{"compound": "dimerized Si(100)-(2×1) surface saturated with one H atom per dimer atom", "system": "reaction Si-H* + Si2Cl6 → Si-Cl* + SiH(SiCl3)Cl2, supercell area of 1.18 nm²", "method": "optB88-vdW//r2SCAN+rVV10", "remark": "r2SCAN+rVV10 missed its lab check on barriers", "activation energy Ea referenced to the adsorbed state [eV]": 1.40, "transition-state energy relative to the separated reactants [eV]": 0.75}
{"compound": "SiO₂(101) surface (α-cristobalite) bearing 4.9 OH/nm² as single silanols", "system": "reaction La-O-H* + Hf(NMe2)4 → La-O-Hf(NMe2)3* + HNMe2 (next cycle's ligand exchange; following O-H* + LaCp3 → O-La(C5H5)2* + CpH and then O-La(C5H5)2* + H2O → O-La(C5H5)(OH)* + CpH and then O-La(C5H5)(OH)* + H2O → O-La(OH)2* + CpH; the grafted La is bonded to two O and two OH of the surface), surface supercell of 1.63 nm²", "method": "r2SCAN+rVV10", "remark": "this method missed its lab check on barriers; a barrierless path may exist; a lower path may exist; other bonds change too", "Ea (relative to the adsorbed state) [eV]": 0.83}